Computed values

Q: What does r2SCAN+rVV10 give for a film of cubic Cu3Au(100) on tetragonal Ca3BN3(110)?
A: The shortest distance across the interface is 1.97 Å and the interface dipole Δ is 2.49 eV.

Task: estimate the r2SCAN+rVV10 result for a film of hexagonal Ti5Si3(0001) on rhombohedral GeSb2Te4(0001).
Answer: shortest distance across the interface 2.75 Å and interface dipole Δ -1.51 eV

Q: What does r2SCAN+rVV10 give for a film of cubic LiZn(111) on HfO2(010) [Pbca]?
A: The shortest distance across the interface is 1.80 Å and the interface dipole Δ is -0.62 eV.

Q: What does r2SCAN+rVV10 give for a film of orthorhombic YGe(001) on tetragonal CaHBr(001)?
A: The shortest distance across the interface is 3.20 Å and the interface dipole Δ is 0.45 eV.